DFT results

When FePt2Pd6 (space group C2/m, No. 12) (strained +1.5% in shear between [001] and [010]) is calculated with vdW-DF2, the density of electronic states g(E) within roughly 0.2 eV on either side of the Fermi level is 1.084 states/eV per atom, the spin polarization around the Fermi energy is -11.76 % and the maximum atom-resolved spin moment is 3.150 μB. We ran r2SCAN meta-GGA on Y4Zn3Ga (space group R-3m, No. 166) (+1.2% uniaxial strain parallel to [1-100]) and found that its lattice parameter a is 5.080 angstrom, its cell length c is 24.70 angstrom, its density ρ is 5.654 g cm⁻³, its mean nearest-neighbour distance is 3.058 angstrom, its shortest center-to-vertex distance in the Ga coordination polyhedron is 3.087 angstrom and its longest Ga–X distance (X = first-shell neighbor) is 3.114 angstrom.